PBEsol predicts that Cr1 O12 W3 (space group Pmm2) has a crystallographic density Dx of 6.128 g cm⁻³, an avg. NN distance rNN of 1.773 Å, a lattice parameter along the a axis of 5.207 Å, a b-axis lattice constant of 10.42 Å, a c of 3.972 Å and a ⟨d⟩ from the Cr site to its 5 NNs of 1.744 Å. PBEsol predicts that LiCuI2 (space group Pmn21) has a crystallographic density Dx of 4.693 g cm⁻³, an avg. NN distance rNN of 2.617 Å, a lattice parameter along the a axis of 4.283 Å, a b-axis lattice constant of 7.608 Å, a c of 7.042 Å and a ⟨d⟩ from the I site to its 4 NNs of 2.654 Å.